Computed values

* copper selenide (CuSe) (F-43m): AM05 DOS within ~0.2 eV of E<sub>F</sub> 0.786 states/eV per atom, Fermi-surface average of v<sub>F</sub> 5.405 10⁵ m/s, Hill-averaged shear modulus G<sub>H</sub> 10.69 GPa, modulus of elasticity (Hill average) 30.65 GPa, elastic stiffness constant C<sub>11</sub> 84.54 GPa, elastic stiffness constant C<sub>12</sub> 73.87 GPa
* GeSi<sub>7</sub> (R3), -1.5% biaxial strain parallel to (0001): GFN1-xTB (tight binding) DOS within ~0.2 eV of E<sub>F</sub> 0.138 states/eV per atom, ΔE vs. the undeformed cell 4.226 meV per atom, average in-plane stress (tensile positive) -2.144 GPa